DFT results

[DFT (PBEsol)] Al2GaScN4 in P4mm, external pressure of 2 GPa: theoretical band gap = 0.63 eV
[DFT (PBEsol)] CaZn2O3 in Immm: theoretical band gap = 1.27 eV